Simulation summary

With ωB97M-V/C-PCM//B3LYP-D4, we obtain for the reaction H2O + Zr(OH)3(OSi(OH)3) → Si(OH)4 + Zr(OH)4 in aqueous solution (1 molar in pure water, molecules treated as undissociated, explicit solvent omitted) (remark: checked against only a few measurements) a free energy of reaction ΔGr (T = 25 °C) of 12.4 kJ/mol. Calculations on the reaction HBr + Ti(OH)3(NHTi(OH)3) → Ti(OH)3(NH2) + TiBr(OH)3 in aqueous solution (1 molar in pure water, molecules treated as undissociated, explicit solvent omitted) with PBE0-D3(BJ)/SMD//B3LYP-D4 (remark: checked against only a few measurements) yield a free energy of reaction ΔGr (T = 25 °C) of -113.4 kJ/mol. With ωB97M-V/C-PCM//B3LYP-D4, we obtain for the aqueous reaction HF + SiHCl(SiH3)2 → HCl + SiHF(SiH3)2 (undissociated molecules at 1 mol/L in pure water, no explicit solvent) (remark: checked against only a few measurements) a free energy of reaction ΔGr (T = 25 °C) of -18.8 kJ/mol. With ωB97M-V/SMD//B3LYP-D4, we obtain for the process Si(OH)3(OCH2CH3) + H2O → CH3CH2OH + Si(OH)4 in the aqueous phase (1 molar in pure water, molecules treated as undissociated, explicit solvent omitted) (remark: checked against only a few measurements) a free energy of reaction ΔGr (T = 25 °C) of -9.4 kJ/mol and a ΔE_elec of reaction of 1.7 kJ/mol. Calculations on the process H2O2 + Ge(OH)3(NH2) → NH3 + Ge(OH)3(OOH) in the aqueous phase (1 molar in pure water, molecules treated as undissociated, explicit solvent omitted) with ωB97M-V/C-PCM//B3LYP-D4 (remark: checked against only a few measurements) yield a free energy of reaction ΔGr (T = 25 °C) of -6.0 kJ/mol. Calculations on the aqueous process that converts H2O2 + Ga(OH)2(NHGa(OH)2(H2O))(H2O) to Ga(OH)2(OOH)(H2O) + Ga(OH)2(NH2)(H2O) (1 molar in pure water, molecules treated as undissociated, explicit solvent omitted) with LC-ωPBE-D3(BJ)/SMD//B3LYP-D4 (remark: checked against only a few measurements) yield a free energy of reaction ΔGr (T = 25 °C) of 2.0 kJ/mol. With r²SCAN-D4/SMD//B3LYP-D4, we obtain for the process H2O + GeH(GeH3)2(SiH3) → GeH(OH)(GeH3)2 + SiH4 in the aqueous phase (1 molar in pure water, molecules treated as undissociated, explicit solvent omitted) (remark: checked against only a few measurements) a free energy of reaction ΔGr (T = 25 °C) of 4.3 kJ/mol. With r²SCAN-D4/SMD//B3LYP-D4, we obtain for the aqueous reaction HF + GeH2(GeH3)2 → GeH2F(GeH3) + GeH4 (undissociated molecules at 1 mol/L in pure water, no explicit solvent) (remark: checked against only a few measurements; the continuum hydrates HF too weakly) a free energy of reaction ΔGr (T = 25 °C) of -23.6 kJ/mol. With DLPNO-CCSD(T)/CBS//B3LYP-D4 plus ωB97M-V/SMD solvation, we obtain for the aqueous reaction H8N4Si2 (SMILES N[Si]1(N)N[SiH2]N1) + H3PO4 → Si(NH2)2(NHSiH2NH2)(OP(O)(OH)2) (1 molar in pure water, molecules treated as undissociated, explicit solvent omitted) (remark: checked against only a few measurements) a free energy of reaction ΔGr (T = 25 °C) of -124.7 kJ/mol. Calculations on the reaction HCl + Sn(OH)3(OSi(OH)3) → Si(OH)4 + SnCl(OH)3 in aqueous solution (1 molar in pure water, molecules treated as undissociated, explicit solvent omitted) with r²SCAN-D4/SMD//B3LYP-D4 (remark: checked against only a few measurements) yield a free energy of reaction ΔGr (T = 25 °C) of -61.8 kJ/mol. With LC-ωPBE-D3(BJ)/SMD//B3LYP-D4, we obtain for the aqueous reaction H3PO4 + Ga(OH)2(NH2)(H2O) → NH3 + P(O)(OH)2(OGa(OH)2(H2O)) (undissociated molecules at 1 mol/L in pure water, no explicit solvent) (remark: checked against only a few measurements) a free energy of reaction ΔGr (T = 25 °C) of 6.9 kJ/mol. With ωB97M-V/SMD//B3LYP-D4, we obtain for the process CH3C(O)OOH + Si(GeH3)2(SiH3)(SiH2OH) → CH3COOH + Si(GeH3)2(SiH3)(OSiH2OH) in the aqueous phase (1 molar in pure water, molecules treated as undissociated, explicit solvent omitted) (remark: checked against only a few measurements) a free energy of reaction ΔGr (T = 25 °C) of -505.2 kJ/mol and a ΔE_elec of reaction of -512.4 kJ/mol. With ωB97M-V/C-PCM//B3LYP-D4, we obtain for H2SO4 + Si(OH)3(OSiF3) → SiF3(OS(O)2(OH)) + Si(OH)4 in water (1 molar in pure water, molecules treated as undissociated, explicit solvent omitted) (remark: checked against only a few measurements) a free energy of reaction ΔGr (T = 25 °C) of 48.7 kJ/mol. Calculations on the aqueous-phase conversion of H3PO4 and W(O)2(OH)(OW(O)2(OH)) to W(O)2(OH)(OP(O)(OH)2) and W(O)2(OH)2 (1 molar in pure water, molecules treated as undissociated, explicit solvent omitted) with LC-ωPBE-D3(BJ)/SMD//B3LYP-D4 (remark: checked against only a few measurements) yield a free energy of reaction ΔGr (T = 25 °C) of 13.2 kJ/mol. With LC-ωPBE-D3(BJ)/SMD//B3LYP-D4, we obtain for the process H2O + SiH2(GeH3)2 → SiH(OH)(GeH3)2 + H2 in the aqueous phase (1 molar in pure water, molecules treated as undissociated, explicit solvent omitted) (remark: checked against only a few measurements) a free energy of reaction ΔGr (T = 25 °C) of -40.0 kJ/mol. With ωB97M-V/C-PCM//B3LYP-D4, we obtain for the aqueous process that converts HCl + Zn(OH)(OSn(OH)3)(H2O)2 to Sn(OH)4 + ZnCl(OH)(H2O)2 (1 molar in pure water, molecules treated as undissociated, explicit solvent omitted) (remark: checked against only a few measurements) a free energy of reaction ΔGr (T = 25 °C) of -99.9 kJ/mol. With DLPNO-CCSD(T)/CBS//B3LYP-D4 plus ωB97M-V/SMD solvation, we obtain for the aqueous reaction HBr + Ga(OH)2(SbH2)(H2O) → GaBr(OH)2(H2O) + SbH3 (undissociated molecules at 1 mol/L in pure water, no explicit solvent) (remark: checked against only a few measurements) a free energy of reaction ΔGr (T = 25 °C) of -68.1 kJ/mol. Calculations on the aqueous reaction H11N5Si3 (SMILES N[Si]1(N)N[SiH2]N[SiH2]N1) + H2O → Si(OH)(NH2)2(NHSiH2NHSiH2NH2) (1 molar in pure water, molecules treated as undissociated, explicit solvent omitted) with ωB97M-V/C-PCM//B3LYP-D4 (remark: checked against only a few measurements) yield a free energy of reaction ΔGr (T = 25 °C) of -31.9 kJ/mol. With ωB97M-V/SMD//B3LYP-D4, we obtain for the process H2O2 + SiH3(GeH3) → H2O + SiH3(OGeH3) in the aqueous phase (1 molar in pure water, molecules treated as undissociated, explicit solvent omitted) (remark: checked against only a few measurements) a free energy of reaction ΔGr (T = 25 °C) of -427.3 kJ/mol and a ΔE_elec of reaction of -441.3 kJ/mol. With r²SCAN-D4/SMD//B3LYP-D4, we obtain for the process Si(CH3)3(OSiH3) + H2O2 → Si(CH3)3(OOH) + SiH3(OH) in the aqueous phase (1 molar in pure water, molecules treated as undissociated, explicit solvent omitted) (remark: checked against only a few measurements) a free energy of reaction ΔGr (T = 25 °C) of 17.8 kJ/mol. With LC-ωPBE-D3(BJ)/SMD//B3LYP-D4, we obtain for the process CH3C(O)OOH + SiH(GeH3)(SiH3)2 → CH3COOH + SiH(GeH3)(SiH3)(OSiH3) in the aqueous phase (1 molar in pure water, molecules treated as undissociated, explicit solvent omitted) (remark: checked against only a few measurements) a free energy of reaction ΔGr (T = 25 °C) of -473.2 kJ/mol. Calculations on the process Si(CH3)3(OSiH3) + HF → SiF(CH3)3 + SiH3(OH) in the aqueous phase (1 molar in pure water, molecules treated as undissociated, explicit solvent omitted) with r²SCAN-D4/SMD//B3LYP-D4 (remark: checked against only a few measurements; the continuum hydrates HF too weakly) yield a free energy of reaction ΔGr (T = 25 °C) of -38.8 kJ/mol. With ωB97M-V/SMD//B3LYP-D4, we obtain for the process HCl + InCl2(NH2)(H2O) → NH3 + InCl3(H2O) in the aqueous phase (1 molar in pure water, molecules treated as undissociated, explicit solvent omitted) (remark: checked against only a few measurements) a free energy of reaction ΔGr (T = 25 °C) of -38.1 kJ/mol and a ΔE_elec of reaction of -42.4 kJ/mol. Calculations on the aqueous reaction between CH3C(O)OOH and the [Si(OH)3(BH3)]⁻ anion yielding CH3COOH and [Si(OH)3(OBH3)]⁻ (1 molar in pure water, molecules treated as undissociated, explicit solvent omitted) with PBE0-D3(BJ)/SMD//B3LYP-D4 (remark: checked against only a few measurements) yield a free energy of reaction ΔGr (T = 25 °C) of -468.8 kJ/mol. With DLPNO-CCSD(T)/CBS//B3LYP-D4 plus ωB97M-V/SMD solvation, we obtain for the reaction HCl + Zr(OH)3(OHf(OH)3) → HfCl(OH)3 + Zr(OH)4 in aqueous solution (1 molar in pure water, molecules treated as undissociated, explicit solvent omitted) (remark: checked against only a few measurements) a free energy of reaction ΔGr (T = 25 °C) of -29.5 kJ/mol. Calculations on the aqueous reaction H2O + H16Si10 (SMILES [SiH2]1[SiH]2[SiH2][SiH]3[SiH2][SiH]1[SiH2][SiH]([SiH2]2)[SiH2]3) → H16OSi10 (SMILES O[Si]12[SiH2][SiH]3[SiH2][SiH]([SiH2][SiH]([SiH2]3)[SiH2]1)[SiH2]2) + H2 (1 molar in pure water, molecules treated as undissociated, explicit solvent omitted) with LC-ωPBE-D3(BJ)/SMD//B3LYP-D4 (remark: checked against only a few measurements) yield a free energy of reaction ΔGr (T = 25 °C) of -33.0 kJ/mol. With ωB97M-V/C-PCM//B3LYP-D4, we obtain for the process CH3C(O)OOH + Ge(OH)2(GeH3)2 → CH3COOH + Ge(OH)2(GeH3)(OGeH3) in the aqueous phase (1 molar in pure water, molecules treated as undissociated, explicit solvent omitted) (remark: checked against only a few measurements) a free energy of reaction ΔGr (T = 25 °C) of -375.4 kJ/mol. Calculations on the aqueous-phase conversion of H2SO4 and Si(OH)3(N(SiH3)2) to Si(OH)3(OS(O)2(OH)) and SiH3(NHSiH3) (1 molar in pure water, molecules treated as undissociated, explicit solvent omitted) with LC-ωPBE-D3(BJ)/SMD//B3LYP-D4 (remark: checked against only a few measurements) yield a free energy of reaction ΔGr (T = 25 °C) of -21.3 kJ/mol. With r²SCAN-D4/SMD//B3LYP-D4, we obtain for the aqueous reaction H2O2 + V(O)(OH)2(OV(O)(OH)2) → V(O)(OH)3 + V(O)(OH)2(OOH) (undissociated molecules at 1 mol/L in pure water, no explicit solvent) (remark: checked against only a few measurements) a free energy of reaction ΔGr (T = 25 °C) of -0.6 kJ/mol. With PBE0-D3(BJ)/SMD//B3LYP-D4, we obtain for Si(CH3)3(NHSiH3) + H3PO4 → Si(CH3)3(OP(O)(OH)2) + SiH3(NH2) in water (1 molar in pure water, molecules treated as undissociated, explicit solvent omitted) (remark: checked against only a few measurements) a free energy of reaction ΔGr (T = 25 °C) of -46.3 kJ/mol. Calculations on the aqueous-phase conversion of H3PO4 and Zr(OH)3(NHZr(OH)3) to Zr(OH)3(OP(O)(OH)2) and Zr(OH)3(NH2) (1 molar in pure water, molecules treated as undissociated, explicit solvent omitted) with ωB97M-V/SMD//B3LYP-D4 (remark: checked against only a few measurements) yield a free energy of reaction ΔGr (T = 25 °C) of -98.4 kJ/mol and a ΔE_elec of reaction of -100.1 kJ/mol. Calculations on the formation of P(O)(OH)2(OHf(OH)3) and Zr(OH)4 from H3PO4 and Zr(OH)3(OHf(OH)3) in water (1 molar in pure water, molecules treated as undissociated, explicit solvent omitted) with ωB97M-V/C-PCM//B3LYP-D4 (remark: checked against only a few measurements) yield a free energy of reaction ΔGr (T = 25 °C) of -11.9 kJ/mol.